Computed values

r2SCAN+rVV10 predicts that a short-circuit capacitor model of (001) HfO2 in the monoclinic P21/c structure, contacted on both sides by IrO2(100) with O termination (8 cation planes thick, clamped to the polar phase's lattice, twofold axis a along the polar phase's long axis, rutile IrO2 strained to fit the film, abrupt single-domain model, planes counted from an interface, mean of both sides) (remark: not checked against measurements; the electrode is strained by up to 5.1%; an electrode reconstructed) has a mean cation Bader charge in cation plane 1 of 2.62 e, a mean cation Bader charge in cation plane 2 of 2.64 e, a mean cation Bader charge in cation plane 3 of 2.64 e and a mean cation Bader charge in cation plane 4 of 2.64 e.
r2SCAN+rVV10 gives a shorted capacitor of polar (Pca21) Hf0.5Zr0.5O2 (001) between ZrN(001) electrodes (8 cation planes thick, ordered alloy, rock-salt ZrN strained to fit the film, abrupt single-domain model, polarization counted from cubic fluorite, planes counted from the interface that the polarization points away from) (remark: not checked against measurements) a mean cation Bader charge in cation plane 1 of 2.61 e, a mean cation Bader charge in cation plane 2 of 2.66 e, a mean cation Bader charge in cation plane 3 of 2.67 e, a mean cation Bader charge in cation plane 4 of 2.67 e, a mean cation Bader charge in cation plane 5 of 2.67 e and a mean cation Bader charge in cation plane 6 of 2.67 e.
r2SCAN+rVV10 predicts that a shorted capacitor of polar (Pca21) ZrO2 (001) between W(110) electrodes (8 cation planes thick, bcc W strained to fit the film, abrupt single-domain model, polarization counted from cubic fluorite, with 1/2 O added for each outermost cation at its top interface, polarized away from the top interface, planes counted from the interface that the polarization points away from) (remark: not checked against measurements) has a mean cation Bader charge in cation plane 1 of 2.58 e, a mean cation Bader charge in cation plane 2 of 2.68 e, a mean cation Bader charge in cation plane 3 of 2.68 e, a mean cation Bader charge in cation plane 4 of 2.68 e, a mean cation Bader charge in cation plane 5 of 2.68 e and a mean cation Bader charge in cation plane 6 of 2.68 e.
r2SCAN+rVV10 gives the Zr(0001)/w-Ga0.67Sc0.33N(0001)/Zr(0001) junction in short circuit (8 cation planes thick, ordered alloy with zigzag chains of the rarer cation, hcp Zr strained to fit the film, single domain, planes counted from the interface that the polarization points away from) (remark: not checked against measurements; an interface reacted) a mean cation Bader charge in cation plane 1 of 0.46 e, a mean cation Bader charge in cation plane 2 of 1.67 e, a mean cation Bader charge in cation plane 3 of 1.70 e, a mean cation Bader charge in cation plane 4 of 1.70 e, a mean cation Bader charge in cation plane 5 of 1.70 e and a mean cation Bader charge in cation plane 6 of 1.70 e.